a-Al2O3 with OH coverage of 7.2 nm⁻², intact adsorbed AlMe2Cl, areal coverage of 0.90 per square nanometer by r2SCAN on r2SCAN+rVV10 geometries (remark: one small patch, and a learned potential made the glass; the surface is metastable, as it has a lower form; a bond of the surface opens) -> ΔE_vac (adsorbate-covered minus adsorbate-free surface) 0.26 eV
bare amorphous InGaZnO4, intact adsorbed (3-dimethylaminopropyl)dimethylindium, coverage 0.86 per nm² by r2SCAN on r2SCAN+rVV10 geometries (remark: one small patch, and a learned potential made the glass; partly dissociated, with a bond stretched by over 18%; at best metastable, as a reacted form is lower) -> ΔE_vac (adsorbate-covered minus adsorbate-free surface) -2.02 eV